Task: estimate the LDA result for tetragonal VIr.
Answer: formation energy per atom -0.50 eV/atom